Simulation summary

Mg2SeCl2 [P-3m1] was studied in rev-vdW-DF2, where its V/N equals 21.8 Å^3/atom.
Within GGA-PBEsol, Al3Pt4La2Si [P-4m2] is found to have a N(E) within ~0.4 eV of EF of 0.609 states/eV per atom.
Within CAM-B3LYP, a Bi_P center in SnCdPAs [P1] (1 out of 10) is found to have a calculated largest Eg near the Fermi energy of 2.710 eV and a calculated E_gap (HOMO-LUMO) of 2.710 eV.
The (100) surface of VCr5 [Cmmm] (12.0 Å film) was studied in r2SCAN+rVV10 (remark: doubtful: it includes the strain energy of another functional's geometry), where its surface energy σ equals 3.74 J/m2.
Within HSE, a neutral Cd vacancy in MgCdS2 [P-4m2] (32-atom cell, from the pure elements) (remark: doubtful: it includes the strain energy of another functional's geometry) is found to have a defect formation energy of 5.29 eV.
Within r2SCAN0, Zn4HgS3Te2 [Cm] is found to have a calculated largest Eg near the Fermi energy of 2.582 eV and a calculated E_gap (HOMO-LUMO) of 2.582 eV.
Within WC, the (010) surface of Pt2BaAsSb [P21/m] (6.9 Å thick layer) (remark: doubtful: the cell's symmetry or starting geometry may have kept it from a lower structure) is found to have a N(E) within ~0.2 eV of EF of 0.650 states/eV per atom.
Within r2SCAN+D3(BJ), a neutral V_Se center (site 5 of 6) in Pt5S3Se6Te [P3m1] (supercell size: 45 atoms) is found to have a N(E) within ~0.4 eV of EF of 0.277 states/eV per atom.